Within SevenNet-l3i5 (machine-learned potential), Ag2MnSnSe4 (space group #121) is found to have a stiffness matrix element C44 of 15.93 GPa, a Hill-averaged Poisson ratio of 0.388, a longitudinal sound velocity v_l (polycrystalline) of 3.322 km/s, a shear sound speed (polycrystalline) of 1.422 km/s and a θ_D from the mean sound velocity of 158.1 K.

Within DFT (PBEsol), In4AlAs5 (space group I-4) is found to have a stiffness matrix element C44 of 37.78 GPa, a Hill-averaged Poisson ratio of 0.290, an empirical Vickers hardness estimate of 4.310 GPa, a longitudinal sound velocity v_l (polycrystalline) of 4.265 km/s, a shear sound speed (polycrystalline) of 2.320 km/s and a θ_D from the mean sound velocity of 257.0 K.

AlNbO4 (space group #119) was studied in MACE-MPA-0+D3(BJ) (machine-learned potential), where its stiffness matrix element C44 equals 54.30 GPa, its Hill-averaged Poisson ratio equals 0.344, its longitudinal sound velocity v_l (polycrystalline) equals 7.575 km/s, its shear sound speed (polycrystalline) equals 3.697 km/s and its θ_D from the mean sound velocity equals 543.8 K.

Within PBEsol+D3(BJ), SrAl2P2 (space group R-3m) is found to have a stiffness matrix element C44 of 40.98 GPa, a Hill-averaged Poisson ratio of 0.242, a longitudinal sound velocity v_l (polycrystalline) of 6.435 km/s, a shear sound speed (polycrystalline) of 3.752 km/s and a θ_D from the mean sound velocity of 443.1 K.

Within DFT (LDA), MnAl5 (space group #189) is found to have a stiffness matrix element C44 of 64.76 GPa, a Hill-averaged Poisson ratio of 0.273, a longitudinal sound velocity v_l (polycrystalline) of 7.521 km/s, a shear sound speed (polycrystalline) of 4.202 km/s and a θ_D from the mean sound velocity of 581.4 K.

Within MACE-MPA-0 (machine-learned potential), YIrGa5 (space group P4/mmm) is found to have a stiffness matrix element C44 of 53.40 GPa, a Hill-averaged Poisson ratio of 0.259, a longitudinal sound velocity v_l (polycrystalline) of 4.334 km/s, a shear sound speed (polycrystalline) of 2.472 km/s and a θ_D from the mean sound velocity of 307.7 K.

NaMgAsO4 (space group I-4) was studied in PET-OMat-S+D3(BJ) (machine-learned potential), where its stiffness matrix element C44 equals 20.60 GPa, its Hill-averaged Poisson ratio equals 0.334, its longitudinal sound velocity v_l (polycrystalline) equals 4.947 km/s, its shear sound speed (polycrystalline) equals 2.471 km/s and its θ_D from the mean sound velocity equals 332.8 K.

Within PET-MAD-S 1.6 (machine-learned potential), Nb3WO6 (space group #146) (remark: doubtful: the cell is unstable against strain in DFT) is found to have a stiffness matrix element C44 of 144.9 GPa, a Hill-averaged Poisson ratio of 0.328, a longitudinal sound velocity v_l (polycrystalline) of 6.507 km/s, a shear sound speed (polycrystalline) of 3.290 km/s and a θ_D from the mean sound velocity of 488.1 K.